Simulation summary

| Crystal | Functional | Result |
|---|---|---|
| orthorhombic LiC(101) covered by tetragonal niobium arsenide (103) | r2SCAN+rVV10 | shortest nearest-neighbour distance across the interface 2.22 angstrom; interface dipole barrier 1.30 eV |
| I4/mmm MoSi2(001) on Fm-3m Li2O(111), fit 2 | r2SCAN+rVV10 | shortest nearest-neighbour distance across the interface 1.69 angstrom; interface dipole barrier 1.87 eV |
| rhombohedral NaInS2(10-14) covered by orthorhombic nickel germanide (001) | r2SCAN+rVV10 | shortest nearest-neighbour distance across the interface 2.37 angstrom; interface dipole barrier 0.822 eV |
| trigonal silica(10-10) covered by orthorhombic gold(III) oxide (010) | r2SCAN+rVV10 | shortest nearest-neighbour distance across the interface 1.67 angstrom |
| β-Ba2TiO4(10-1) covered by fcc gold(111) | r2SCAN+rVV10 | shortest nearest-neighbour distance across the interface 2.14 angstrom; interface dipole barrier 1.83 eV |
| orthorhombic SrSi6N8(100) covered by tetragonal tungsten disilicide (001) | r2SCAN+rVV10 | shortest nearest-neighbour distance across the interface 1.74 angstrom; interface dipole barrier 0.121 eV |
| rhombohedral IGZO(11-20) covered by fluorite-type nickel disilicide (111) | r2SCAN+rVV10 | shortest nearest-neighbour distance across the interface 1.68 angstrom; interface dipole barrier 0.569 eV |
| antiperovskite Na3OCl(100) covered by fcc aluminum(100) | r2SCAN+rVV10 | shortest nearest-neighbour distance across the interface 1.81 angstrom; interface dipole barrier 2.87 eV |
| Im-3 IrSb3(110) on Fm-3m Mg2Si(110) | r2SCAN+rVV10 | shortest nearest-neighbour distance across the interface 2.36 angstrom |
| cubic beryllium sulfide (110) covered by tantalum nitride (10-10) [P-6m2] | r2SCAN+rVV10 | shortest nearest-neighbour distance across the interface 3.23 angstrom; interface dipole barrier 0.173 eV |
| cuprite cuprous oxide (110) covered by tetragonal XeIF7(112) | r2SCAN+rVV10 | shortest nearest-neighbour distance across the interface 1.88 angstrom |
| Fm-3m Au(110) on P21/m TiS3(001) | r2SCAN+rVV10 | shortest nearest-neighbour distance across the interface 2.52 angstrom; interface dipole barrier 0.0845 eV |